First-principles data

We ran r²SCAN on MgAuIn (space group Pnma, #62) and found that its computed energy band gap is 0.0 eV.

When LiCaWF₈ (space group I4̄, #82) is calculated with r2SCAN+U (remark: the magnetic order is undecided), the net magnetization is 0.1 μ_B/atom.

We ran GW (G0W0@HSE06) on NaCaAs (space group P6̄2m, #189) (start: HSE06) and found that its computed energy band gap is 2.1 eV.

When CoF3 (space group P4/mbm) is calculated with r2SCAN+U, the computed minimum direct band gap is 2.53 eV.

We ran GGA-PBE on RbLaS₂ (space group R3̄m, #166) and found that its net magnetization is 0.0 μ_B/atom.

When CuMnO₃ (space group P1̄, #2) is calculated with HSE, the computed minimum direct band gap is 2.53 eV and the ρ is 5.71 g/cm^3.

When GdSeF (space group P4/nmm, #129) is calculated with GGA-PBE, the E_f is -2.9 eV atom⁻¹.

When LuFe₈Co₄ (space group I4/mmm, #139) is calculated with GGA-PBE, the E_f is -0.1 eV atom⁻¹.